Calculated properties

According to HSE06 on r²SCAN geometries, a Zn atom (bonded to 4 O; 2.87 Å from the defect) at an O vacancy holding one H (charge +1; as H on metal; the missing O was bonded to 1 In, 1 Ga and 2 Zn; nearest metals Zn at 1.6 Å, In at 2.0 Å, Ga at 2.5 Å, Zn at 3.1 Å and Zn at 3.3 Å) in amorphous phase of In-Ga-Zn-O with 1:1:2 cation stoichiometry (remark: such values missed their lab check; a learned potential made the glass; includes a lasting rearrangement of the glass) has a quadrupole coupling C_Q of ⁶⁷Zn of -36.5 MHz.
At the r2SCAN level, a Zn atom (bonded to 5 O; 2.49 Å from the defect) at interstitial H (charge -1; as a hydroxyl; nearest metals Zn at 2.4 Å, Ga at 2.4 Å, Zn at 2.5 Å, In at 2.7 Å and In at 2.8 Å) in amorphous InGaZnO4 (remark: such values missed their lab check; a learned potential made the glass; metals trap two of the electrons, and in HSE06 such forms are almost never as stable as charge +1) shows a quadrupole coupling C_Q of ⁶⁷Zn of -9.3 MHz and a field-gradient asymmetry η of 0.36.
At the LAK on r²SCAN geometries level, a Zn atom (bonded to 4 O at 1.94 to 2.07 Å) in amorphous In-Ga-Zn oxide (In:Ga:Zn = 1:3:2) (defect-free, quenched sample 1) (remark: such values missed their lab check; a learned potential made the glass) shows a quadrupole coupling C_Q of ⁶⁷Zn of 23.3 MHz.
According to HSE06 on r²SCAN geometries, a Zn atom (bonded to 4 O; 2.70 Å from the defect) at an O vacancy (charge +2; the missing O was bonded to 3 Ga; nearest metals Ga at 2.0 Å, Ga at 2.1 Å, Ga at 2.2 Å, Zn at 2.7 Å and Zn at 3.1 Å) in amorphous phase of In-Ga-Zn-O with 1:2:1 cation stoichiometry (remark: such values missed their lab check; a learned potential made the glass) has a quadrupole coupling C_Q of ⁶⁷Zn of 35.4 MHz.
According to LAK on r²SCAN geometries, a Zn atom (bonded to 4 O; 3.15 Å from the defect) at an O vacancy (charge 0; the missing O was bonded to 1 In and 3 Zn; nearest metals Zn at 1.7 Å, Zn at 1.9 Å, In at 2.2 Å, Zn at 2.4 Å and Zn at 3.1 Å) in amorphous indium-zinc oxide (1:3 In:Zn) (remark: such values missed their lab check; a learned potential made the glass; it may ionize in a larger cell) has a quadrupole coupling C_Q of ⁶⁷Zn of 20.3 MHz.
According to HSE06 on r²SCAN geometries, a Zn atom (bonded to 4 O; 3.64 Å from the defect) at an O vacancy (charge +2; the missing O was bonded to 2 In and 2 Zn; nearest metals In at 2.2 Å, Zn at 2.2 Å, Zn at 2.2 Å, In at 2.3 Å and Zn at 3.6 Å) in amorphous In-Ga-Zn oxide (In:Ga:Zn = 5:1:6) (remark: such values missed their lab check; a learned potential made the glass; includes a lasting rearrangement of the glass) has a quadrupole coupling C_Q of ⁶⁷Zn of -13.8 MHz.
According to LAK on r²SCAN geometries, a Zn atom (bonded to 4 O; 3.77 Å from the defect) at interstitial H (charge -1; as a hydroxyl; nearest metals Ga at 2.4 Å, Zn at 2.5 Å, Zn at 2.5 Å, Zn at 2.6 Å and Zn at 3.0 Å) in amorphous gallium-zinc oxide (1:5 Ga:Zn) (remark: such values missed their lab check; a learned potential made the glass; it may ionize in a larger cell; metals trap two of the electrons, and in HSE06 such forms are almost never as stable as charge +1; includes a lasting rearrangement of the glass) has a quadrupole coupling C_Q of ⁶⁷Zn of -20.1 MHz.
According to LAK on r²SCAN geometries, a Zn atom (bonded to 4 O at 1.92 to 2.07 Å) in amorphous phase of In-Ga-Zn-O with 1:1:4 cation stoichiometry (defect-free, quenched sample 4) (remark: such values missed their lab check; a learned potential made the glass; the sign means little, as η is near 1) has a quadrupole coupling C_Q of ⁶⁷Zn of -20.2 MHz.